Calculated properties

crystal & space group & system & functional & remark & result \\
\hline
MgZrCo2 & Fm-3m & (110) surface, 4.3 Å film & DFT (r2SCAN) & - & surface energy 1.9 J/m² \\
Sc2Ni2Si & Immm & (100) surface, 7.8 Å film & SOGGA & doubtful: it includes the strain energy of another functional's geometry & surface energy 2.0 J/m² \\
tetragonal Au4NiY5(101) slab & P4/mmm, tetragonal & slab thickness = 10.3 Å & DFT (r2SCAN) & - & mean distance to the nearest neighbour 2.904 Å; distance between the film's outermost nuclei 9.843 Å; shortest distance between two atoms 2.676 Å \\
rhombohedral YLaGeSe & R3m, rhombohedral & - & PET-MAD-S 1.6 (machine-learned potential) & - & volume 28 Å³ per atom \\
tetragonal Ga3Au4La2Si & P-4m2, tetragonal & neutral Si-on-Ga antisite defect (4-fold site), 30-atom supercell, referenced to the pure elements & hybrid DFT (HSE06) & doubtful: it includes the strain energy of another functional's geometry & formation energy 0.3 eV \\
triclinic PdNiPt2S8 & P-1, triclinic & - & r2SCAN+D3(BJ) & - & formation energy -0.4 eV per atom \\
tetragonal AuRh2Zr2(100) slab & P4/mbm, tetragonal & slab thickness = 7.3 Å & optB86b-vdW & doubtful: the cells may differ in a second way, such as a distortion that only some of them made, so their differences needn't come from the stated change & density of states within about 0.2 eV of the Fermi level 0.744 states/eV per atom \\
monoclinic Ge2VF8 & C2/m, monoclinic & neutral F monovacancy (next to 1 Ge), 33 atoms per supercell & r2SCAN+D3(BJ)-ATM & - & calculated widest gap near the Fermi level 0.913 eV; calculated gap between filled and empty levels 0.000 eV \\
Mg2Cd2S3Te & P3m1 & P substituting for Te, 1 in 4 & DFT (PBEsol) & - & substitution energy 0.9 eV \\
monoclinic NiTi2ZrSi4 & Pm, monoclinic & neutral Zr monovacancy, 32-atom supercell, referenced to the pure elements & DFT (LDA) & doubtful: it includes the strain energy of another functional's geometry & formation energy 3.5 eV \\
trigonal Ga2Mn2Se5 & P-3m1, trigonal & isolated sheet, number of layers: 2 & MS0 & not the ground state & work function 4.0 eV \\
Ru2CoNi2Al5 & P4/mmm & - & DFT (r2SCAN) & - & lattice constant a 2.947 Å; lattice constant c 14.22 Å; density 6.903 g/cm³; mean distance to the nearest neighbour 2.509 Å; shortest distance between two atoms 2.481 Å \\